{"compound": "otherwise clean Si(001)-2×1, with one C atom in the nearest like top site that isn't bonded to the site", "system": "reaction PH2* → PH* + H* (decomposition of an adsorbed fragment; the group's H moves to a surface Si atom that is two bonds from its site) at the two atoms of one dimer (Si-PH2 and Si-H), 2.36 nm² cell", "method": "r2SCAN+rVV10", "remark": "a bare dimer is flat rather than buckled in some state", "H-Si internuclear distance across the new bond in the optimized product structure [Å]": 1.49}